DFT results

Q: What does DD-PBE0 on HSE06 geometries give for Zn on Al's site next to Zn on Al's site in wurtzite AlN (P63mc) (charge +1, spin 3/2, about Cs symmetry, nucleus: Zn with 4 N at 1.93 to 2.17 Å, part of the defect, 2.17 Å from the atom with the most spin, mean of 2 alike) (remark: the isotropic part lacks core polarization)?
A: The isotropic part of the zinc-67 hyperfine coupling is -36.4 MHz and the ⁶⁷Zn anisotropic hyperfine constant b (A∥ = a + 2b) is -2.00 MHz.

Q: What does r2SCAN on HSE06 geometries give for the complex formed by zinc-site silver and an oxygen vacancy (Ag_Zn–V_O) in ZnO (charge 0, spin 1/2, about Cs symmetry, nucleus: Zn with 3 O at 1.93 to 1.94 Å, 2.79 Å from the atom with the most spin) (remark: this charge is never the stable one; the isotropic part lacks core polarization)?
A: The isotropic part of the zinc-67 hyperfine coupling is 41.7 MHz and the ⁶⁷Zn anisotropic hyperfine constant b (A∥ = a + 2b) is 5.71 MHz.

Q: What does PBEsol on HSE06 geometries give for the complex formed by antisite gallium on the zinc sublattice and zinc-site lithium (Ga_Zn–Li_Zn) in InGaZnO4 (P2/m) (Ga and Zn ordered in rows, charge +1, spin 1/2, about C1 symmetry, nucleus: Zn with 4 O at 1.96 to 2.04 Å, 2.04 Å from the atom with the most spin) (remark: the isotropic part lacks core polarization)?
A: The isotropic part of the zinc-67 hyperfine coupling is -13.9 MHz and the ⁶⁷Zn anisotropic hyperfine constant b (A∥ = a + 2b) is -1.56 MHz.

Q: What does DFT-HSE06 give for the complex formed by tin-site tantalum and tin-site zinc (Ta_Sn–Zn_Sn) in rutile SnO2 (P42/mnm) (charge +1, spin 1, about C1 symmetry, nucleus: Zn with 4 O at 1.94 to 2.22 Å, part of the defect, 2.31 Å from the atom with the most spin) (remark: the isotropic part lacks core polarization)?
A: The isotropic part of the zinc-67 hyperfine coupling is -6.82 MHz and the ⁶⁷Zn anisotropic hyperfine constant b (A∥ = a + 2b) is 0.35 MHz.

Task: estimate the PBEsol on HSE06 geometries result for hafnium-site zinc (Zn_Hf) in HfSiO4 (I41/amd) (charge -1, spin 1/2, about Cs symmetry, nucleus: Zn with 6 O at 2.06 to 2.26 Å, part of the defect, 2.7 Å from the atom with the most spin) (remark: this charge is never the stable one; the isotropic part lacks core polarization).
Answer: isotropic part of the zinc-67 hyperfine coupling -3.46 MHz and ⁶⁷Zn anisotropic hyperfine constant b (A∥ = a + 2b) 0.96 MHz